PBEsol predicts that C15 RbBi2 has an incompressibility of 32 GPa. PBE+D3(BJ) gives monoclinic Mo1 S2 Se2 W1 (No. 6) (-1.5% biaxial strain in the (001) plane) a longest center-to-vertex distance in the Mo coordination polyhedron of 2.522 Å and a lattice strain Δd/d_0 of the (001) planes of 0.571 %. PBE+U gives tetragonal Cr1 Mn1 O6 Sb1 (No. 102) a cell length a of 4.598 Å and a c lattice constant of 9.153 Å. PBEsol predicts that tetragonal Cd1 Na2 Se4 Sn1 (No. 121) has a formation enthalpy of -0.71 eV per atom.